Simulation summary

compound, symmetry, method, result
CaGaIrO₆, P3̄1c, r²SCAN, plasma frequency 0.93 eV; rms Fermi velocity 1.09 ×10⁵ m/s; resistivity times mean free path 70.3 ×10⁻¹⁶ Ω m²; lowest plasma frequency 0.47 eV; highest plasma frequency 1.08 eV; resistivity times mean free path along best axis 54.3 ×10⁻¹⁶ Ω m²
AgCu₄Ga₃Y₂, P4̄m2, r²SCAN, plasma frequency 5.19 eV; rms Fermi velocity 5.76 ×10⁵ m/s; resistivity times mean free path 11.0 ×10⁻¹⁶ Ω m²; lowest plasma frequency 3.67 eV; highest plasma frequency 5.81 eV; resistivity times mean free path along best axis 8.73 ×10⁻¹⁶ Ω m²
Au₃La₂PtZn₄, P4̄m2, r²SCAN, plasma frequency 4.13 eV; rms Fermi velocity 4.78 ×10⁵ m/s; resistivity times mean free path 15.0 ×10⁻¹⁶ Ω m²; lowest plasma frequency 3.12 eV; highest plasma frequency 4.55 eV; resistivity times mean free path along best axis 12.0 ×10⁻¹⁶ Ω m²
B₄Fe₅Y₂, Fmmm, r²SCAN, plasma frequency 2.41 eV; rms Fermi velocity 3.10 ×10⁵ m/s; resistivity times mean free path 28.1 ×10⁻¹⁶ Ω m²; lowest plasma frequency 1.97 eV; highest plasma frequency 2.76 eV; resistivity times mean free path along best axis 21.8 ×10⁻¹⁶ Ω m²
Ir₂PdZn₃Zr₃, P6̄2m, r²SCAN, plasma frequency 3.92 eV; rms Fermi velocity 3.99 ×10⁵ m/s; resistivity times mean free path 13.7 ×10⁻¹⁶ Ω m²; lowest plasma frequency 3.22 eV; highest plasma frequency 5.04 eV; resistivity times mean free path along best axis 8.65 ×10⁻¹⁶ Ω m²
Ga₂SbSc₅, I4/mcm, r²SCAN, plasma frequency 2.05 eV; rms Fermi velocity 2.05 ×10⁵ m/s; resistivity times mean free path 27.2 ×10⁻¹⁶ Ω m²; spin polarisation of current 39 %
Ca₂MgPd₂, P4/mbm, r²SCAN, plasma frequency 4.54 eV; rms Fermi velocity 6.61 ×10⁵ m/s; resistivity times mean free path 16.4 ×10⁻¹⁶ Ω m²; lowest plasma frequency 3.74 eV; highest plasma frequency 4.90 eV; resistivity times mean free path along best axis 14.0 ×10⁻¹⁶ Ω m²
La₂RhZn₁₆, R3m, r²SCAN, plasma frequency 3.13 eV; rms Fermi velocity 3.77 ×10⁵ m/s; resistivity times mean free path 20.8 ×10⁻¹⁶ Ω m²; lowest plasma frequency 3.04 eV; highest plasma frequency 3.29 eV; resistivity times mean free path along best axis 19.5 ×10⁻¹⁶ Ω m²
As₃La₂NbRh₄, P4̄m2, r²SCAN, plasma frequency 1.64 eV; rms Fermi velocity 2.56 ×10⁵ m/s; resistivity times mean free path 50.4 ×10⁻¹⁶ Ω m²; lowest plasma frequency 1.49 eV; highest plasma frequency 1.71 eV; resistivity times mean free path along best axis 44.1 ×10⁻¹⁶ Ω m²
As₂Se₃SiY₆, C2/m, r²SCAN, plasma frequency 4.09 eV; rms Fermi velocity 7.64 ×10⁵ m/s; resistivity times mean free path 23.1 ×10⁻¹⁶ Ω m²; lowest plasma frequency 3.85 eV; highest plasma frequency 4.23 eV; resistivity times mean free path along best axis 21.5 ×10⁻¹⁶ Ω m²
Os, P63/mmc, r²SCAN, plasma frequency 8.59 eV; rms Fermi velocity 8.27 ×10⁵ m/s; resistivity times mean free path 5.60 ×10⁻¹⁶ Ω m²; lowest plasma frequency 8.10 eV; highest plasma frequency 9.48 eV; resistivity times mean free path along best axis 4.39 ×10⁻¹⁶ Ω m²
YTe2, P4/nmm, r2SCAN+rVV10, plasma frequency 4.97 eV; rms Fermi velocity 13.3 ×10⁵ m/s; resistivity times mean free path 27.3 ×10⁻¹⁶ Ω m²; lowest plasma frequency 0.28 eV; highest plasma frequency 6.08 eV; resistivity times mean free path along best axis 18.2 ×10⁻¹⁶ Ω m²
FeGa₂Ir₂MgTi₂, P4̄m2, r²SCAN, plasma frequency 2.45 eV; rms Fermi velocity 2.71 ×10⁵ m/s; resistivity times mean free path 23.4 ×10⁻¹⁶ Ω m²; lowest plasma frequency 2.40 eV; highest plasma frequency 2.47 eV; resistivity times mean free path along best axis 23.0 ×10⁻¹⁶ Ω m²
P₂Sr, P2₁/m, r²SCAN, plasma frequency 2.71 eV; rms Fermi velocity 5.63 ×10⁵ m/s; resistivity times mean free path 41.9 ×10⁻¹⁶ Ω m²; lowest plasma frequency 1.62 eV; highest plasma frequency 4.01 eV; resistivity times mean free path along best axis 23.0 ×10⁻¹⁶ Ω m²
B₂Rh₃Tm, P6/mmm, r²SCAN, plasma frequency 4.93 eV; rms Fermi velocity 5.85 ×10⁵ m/s; resistivity times mean free path 12.5 ×10⁻¹⁶ Ω m²; lowest plasma frequency 2.88 eV; highest plasma frequency 7.50 eV; resistivity times mean free path along best axis 5.77 ×10⁻¹⁶ Ω m²
CoMgO₆Ru, P3̄1c, r2SCAN+U, plasma frequency 0.79 eV; rms Fermi velocity 1.07 ×10⁵ m/s; resistivity times mean free path 90.7 ×10⁻¹⁶ Ω m²; lowest plasma frequency 0.61 eV; highest plasma frequency 1.06 eV; resistivity times mean free path along best axis 53.7 ×10⁻¹⁶ Ω m²